{"formula": "HfFe₂Al", "sg": "Immm", "xc": "HSEsol", "theoretical band gap Eg [eV]": 0.00}
{"formula": "(100) Pt₂AuGa₂ surface", "sg": "P4/mbm", "case": "film 14.8 angstroms in thickness", "xc": "HSE", "theoretical band gap Eg [eV]": 0.00}
{"formula": "Cs2NaCrF6", "sg": "Fm-3m", "case": "(110) surface, 9.2 Å film", "xc": "HSE", "theoretical band gap Eg [eV]": 5.07}
{"formula": "(001) CaO₂ surface", "sg": "Immm", "case": "film 11.4 angstroms in thickness", "xc": "HSEsol", "theoretical band gap Eg [eV]": 3.84}
{"formula": "Mg2CdS3", "sg": "Fdd2", "xc": "r²SCAN", "theoretical band gap Eg [eV]": 3.08}
{"formula": "(010) La₄Bi₂AsN₂ surface", "sg": "C2/m", "case": "film 4.2 angstroms in thickness", "xc": "HSE", "theoretical band gap Eg [eV]": 0.00}
{"formula": "BaAu₃In₃", "sg": "Pmmn", "xc": "HSE", "theoretical band gap Eg [eV]": 0.00}
{"formula": "SrMnRhGe₂", "case": "(100) film, ~8 Å thick, outermost Mn replaced by Fe", "xc": "HSE", "theoretical band gap Eg [eV]": 0.00}
{"formula": "Ti6NO2", "sg": "P-31m", "case": "(11-20) surface, 7.7 Å film", "xc": "HSE", "theoretical band gap Eg [eV]": 0.00}
{"formula": "perovskite EuCrO₃", "xc": "GGA-PBEsol", "remark": "not the ground state", "theoretical band gap Eg [eV]": 0.00}
{"formula": "Ir₃Co", "sg": "R-3m", "xc": "DFT-LDA", "theoretical band gap Eg [eV]": 0.00}
{"formula": "YAu2In", "case": "(110) film, about 7 Å thick, with Hg for the outermost Au", "xc": "v2-sregTM", "theoretical band gap Eg [eV]": 0.00}
{"formula": "Ru₂CuO₆", "sg": "P4₂/mnm", "xc": "r²SCAN", "theoretical band gap Eg [eV]": 0.00}
{"formula": "Mg₄ZnCdO₆", "sg": "C2", "xc": "HSE", "theoretical band gap Eg [eV]": 3.53}
{"formula": "ZrTaNb₄W₂S₁₆", "sg": "Amm2", "xc": "rev-vdW-DF2", "theoretical band gap Eg [eV]": 0.00}
{"formula": "SrPdNiGa5", "sg": "Imm2", "xc": "DFT-LDA", "theoretical band gap Eg [eV]": 0.00}